DFT results

Formula	Space group	Case	Theory	Remark	Average electron effective mass [m_0]	experiment
Ir2I5Br	Cm	-	rVV10	-	0.77	-
ordered Sn$_{0.5}$Ge$_2$Si$_{0.5}$N$_4$	I$\bar{4}$	-	r²SCAN	-	0.23	-
C$_9$H$_6$CrO$_3$ (benzene chromium tricarbonyl)	P2$_1$/m	under 3 GPa pressure	r²SCAN+D3(BJ)	-	2.08	-
anatase titanium dioxide	I4$_1$/amd	[001]–[110] shear strain: +2.25%	GFN1-xTB (tight binding)	doubtful	1.10	unstrained TiO2 (anatase, I41/amd): electron mass 1 m_e (smallest effective mass, slightly oxygen-deficient)